First-principles data

La2Hf3O9 (space group P-3c1), ion: Cu, by: interstitial, directions: 1 by r2SCAN (on a learned potential's structures, which DFT didn't relax again where its forces were small, with any size correction from that potential's own relaxations) => interstitial Cu migration barrier along the lowest-energy path 3.42 eV
silicon carbide (space group No. 61), ion: Cu, by: interstitial, directions: 1 by r2SCAN (on a learned potential's structures, which DFT didn't relax again where its forces were small, with any size correction from that potential's own relaxations) => interstitial Cu migration barrier along the lowest-energy path 1.51 eV
O12Ru2Y5 (space group No. 12) by r2SCAN (on a learned potential's structures, which DFT didn't relax again where its forces were small, with any size correction from that potential's own relaxations) => interstitial Cu migration barrier along the lowest-energy path 2.02 eV
Ba6O18Te2Ti3 (space group No. 44), ion: Cu, by: interstitial, directions: 1 by r2SCAN (on a learned potential's structures, which DFT didn't relax again where its forces were small, with any size correction from that potential's own relaxations) => interstitial Cu migration barrier along the lowest-energy path 3.55 eV
GeIn2MgN4 (space group No. 121) by r2SCAN (on a learned potential's structures, which DFT didn't relax again where its forces were small, with any size correction from that potential's own relaxations) => interstitial Cu migration barrier along the lowest-energy path 1.10 eV
La2O9Ti3 (space group No. 12) by r2SCAN (on a learned potential's structures, which DFT didn't relax again where its forces were small, with any size correction from that potential's own relaxations) (remark: here with no correction for the supercell's size) => interstitial Cu migration barrier along the lowest-energy path 0.43 eV
Ba2IrO5 (space group No. 62) by r2SCAN (on a learned potential's structures, which DFT didn't relax again where its forces were small, with any size correction from that potential's own relaxations) => interstitial Cu migration barrier along the lowest-energy path 0.9 eV
tricalcium arsenate (space group No. 167), ion: Cu, by: interstitial, directions: 1 by r2SCAN (on a learned potential's structures, which DFT didn't relax again where its forces were small, with any size correction from that potential's own relaxations) => interstitial Cu migration barrier along the lowest-energy path 3.25 eV